DFT results

Compound  Symmetry  System  Functional  Remark  Result
SrNiAl2(001)  No. 63  film 10.7 angstroms in thickness  r²SCAN+rVV10  -  calculated band gap 0.0 eV
ordered In0.4Al0.6P  No. 8  -  DD-PBE0  -  calculated widest gap near the Fermi level 2.009 eV; calculated gap between filled and empty levels 2.009 eV
Sc3RhGaAl2SnGe  No. 6  -  LAK  doubtful: it includes the strain energy of another functional's geometry  formation energy -0.7 eV/atom
ordered Hf0.4Zr0.6C  No. 12  -  GGA-PBEsol  -  bulk modulus 242 GPa
Y6Ga6Se2S  No. 12  -  BEEF-vdW  doubtful: it includes the strain energy of another functional's geometry  energy of mixing from Y2Ga2Se and Y2Ga2S in the R-3m structure 3.154 meV/atom
GeO2(100)  No. 62  film 4.8 angstroms in thickness  r²SCAN  -  ionization energy 7.7 eV
ordered W0.5Mo0.5SSe  No. 12  2D sheet, 1L  r²SCAN  doubtful: it includes the strain energy of another functional's geometry  formation energy -0.8 eV/atom
ordered Ge0.5Si3Sn0.5C3  No. 8  C(Si)^0 (site 1 of 6), 28 atoms per supercell  r²SCAN+SOC  -  density of states within about 0.4 eV of the Fermi level 0.078 states/eV per atom
TiAgAl2  P4mm  (110) surface, 10.5 Å film  r²SCAN  -  mean distance to the nearest neighbour 2.699 Å; distance between the film's outermost nuclei 8.652 Å; shortest distance between two atoms 2.681 Å
Zr2VC(11-20)  No. 194  film 8.0 angstroms in thickness  r²SCAN  doubtful  density of states within about 0.2 eV of the Fermi level 0.641 states/eV per atom; spin polarisation near the Fermi level 11.94 %
Y2VRh3  No. 166  -  PET-OMAD-S (machine-learned potential)  -  formation energy -0.7 eV/atom
Ta2MoCrN4(11-20)  No. 187  film 4.2 angstroms in thickness  GGA-PBEsol  -  density of states within about 0.2 eV of the Fermi level 0.649 states/eV per atom
Fe2MnSnN  No. 123  -  vdW-DF2  doubtful: the run may have ended in a false, metastable or unconverged electronic or spin state  density of states within about 0.4 eV of the Fermi level 1.182 states/eV per atom; spin polarisation near the Fermi level 0.79 %; largest spin moment on one atom 0.131 μB
V2Pt3Zn  No. 123  -  r²SCAN  -  formation energy -0.6 eV/atom
CaRh2Si2  I4/mmm  (100) surface, 8.1 Å film  SCAN+rVV10  -  density of states within about 0.2 eV of the Fermi level 0.391 states/eV per atom
ordered Mg0.5Cd0.5Se0.25Te0.75  No. 5  Vac(Mg)^0 (next to 1 Se and 3 Te), 32-atom supercell, elemental reference states  PET-OMat-S (machine-learned potential)  -  formation energy 3.5 eV